DFT results

| Formula | Space group | Theory | Result |
|---|---|---|---|
| CoAsS | Pmn21 | DFT (r2SCAN) | bulk elastic modulus 141 GPa |
| Zn2GaPN4 | No. 82 | r2SCAN + spin-orbit coupling | r2SCAN E_g w/ SOC 2.86 eV |